| compound | symmetry | method | result |
|---|---|---|---|
| monoclinic Cs<sub>2</sub>F<sub>12</sub>PbV<sub>3</sub> | C2/m, #12 | r2SCAN+U | hole effective mass at 15° from the c* axis 3.4 mₑ; hole effective mass along the b axis 9.9 mₑ |
| orthorhombic CoNbNiRh | Pmmm, #47 | r2SCAN | volume scaling exponent of the magnetic moment 2.07; modulus of hydrostatic compression 235 GPa |
| triclinic C<sub>13</sub>H<sub>8</sub>AgF<sub>3</sub>N<sub>2</sub>O<sub>3</sub>S<sub>2</sub> | P-1, #2 | r2SCAN+rVV10 | number of electrons in occupied 2p states per N atom 3.6; nitrogen 2p band centre (filled states only, valence band top at zero) -4.87 eV; number of electrons in occupied 1s states per H atom 0.7; hydrogen 1s band centre (filled states only, valence band top at zero) -6.13 eV; number of electrons in occupied 3p states per S atom 2.6; sulfur 3p band centre (filled states only, valence band top at zero) -4.57 eV |
| tetragonal MgNbNi<sub>6</sub> | P4/mmm, #123 | r2SCAN | Nb 4d PDOS at E<sub>F</sub> (states/eV/Nb atom) 0.18; Ni 3d PDOS at E<sub>F</sub> (states/eV/Ni atom) 0.62 |
| Ca3Ag2In | Cmmm | r2SCAN | unscreened free-electron (Drude) plasma energy 4.30 eV; lowest of the three principal unscreened plasma energies 3.60 eV; lowest plasmon energy 6.90 eV; Q<sub>LSP</sub> (−ε′/ε″) at 633 nm 1.1; percentage of solar radiation absorbed by an opaque slab 31 %; visible light transmittance of a 10 nm film 53 % |
| orthorhombic F<sub>2</sub>Na<sub>5</sub>PS<sub>4</sub> | Amm2, #38 | r2SCAN | energy above the convex hull 38 meV atom⁻¹; E<sub>coh</sub> 3.51 eV per atom; crystal density 2.18 g/cc |
| LaPdAgIn | R3m | r2SCAN | number of electrons in occupied 4d states per Ag atom 9.7; centre of gravity of the occupied Ag 4d states with respect to the Fermi energy -5.07 eV; number of electrons in occupied 5s states per In atom 1.2; centre of gravity of the occupied In 5s states with respect to the Fermi energy -5.81 eV; number of electrons in occupied 5p states per In atom 2.3; centre of gravity of the occupied In 5p states with respect to the Fermi energy -2.09 eV |
| rhombohedral Np<sub>3</sub>Rb<sub>3</sub>S<sub>8</sub>V | R-3m, #166 | r2SCAN+rVV10 | conduction-band effective mass parallel to the ab plane 2.4 mₑ |
| orthorhombic K<sub>2</sub>NiSe<sub>2</sub> | Immm, #71 | r2SCAN+rVV10 | a-axis hole effective mass 1.3 mₑ; hole effective mass along the b axis 3.8 mₑ; effective mass of holes in the c direction 22 mₑ |
| orthorhombic AgF<sub>11</sub>Te<sub>2</sub> | Ima2, #46 | r2SCAN | ΔH<sub>f</sub> -2.0 eV per atom |
| orthorhombic F<sub>3</sub>KTl<sub>2</sub> | Immm, #71 | r2SCAN | hole effective mass along the b axis 0.53 mₑ; a-axis hole effective mass 0.72 mₑ; effective mass of holes in the c direction 46 mₑ |
| tetragonal ordered Rb<sub>2</sub>Te<sub>0.5</sub>Se<sub>0.5</sub> | P4/mmm, #123 | r2SCAN+rVV10 | number of electrons in occupied 4p states per Rb atom 6.0; rubidium 4p band centre (filled states only, valence band top at zero) -10.85 eV; number of electrons in occupied 5s states per Te atom 1.8; tellurium 5s band centre (filled states only, valence band top at zero) -8.63 eV; number of electrons in occupied 5p states per Te atom 5.4; tellurium 5p band centre (filled states only, valence band top at zero) -0.29 eV |